Simulation summary

At the RPBE//rev-vdW-DF2 level, the reaction Ru(C2H5)Cp(CO)2* → Ru(C2H5)Cp(CO)* + CO* on Ru(10-15) (remark: this method puts whole depositions too far uphill) shows a reaction energy (each species adsorbed separately) of -1.64 eV. At the r2SCAN+rVV10 level, the reaction MoCl5 → MoCl4* + Cl* at a full inhibitor layer of 1,2,4-triazole (bound by triazole → C2H3N3*; 2.6 per nm²) on Mo(110) (clean surface) (1.54 nm² supercell) (remark: not checked against measurements) shows a reaction energy (from the separated reactants to the adsorbed products) of -3.92 eV.